## rhombohedral Sr2CaZn9 (No. 166)
DFT (r2SCAN) results
formation energy per atom: -0.20 eV per atom

## tetragonal SrMg2IrZn (No. 123)
DFT (r2SCAN) results
formation energy per atom: -0.27 eV per atom

## K2MnHf2Se6 (C2/m)
r2SCAN+rVV10 results
formation energy per atom: -1.47 eV per atom

## monoclinic LiCa2BiSe4 (No. 10)
r2SCAN+rVV10 results
formation energy per atom: -1.53 eV per atom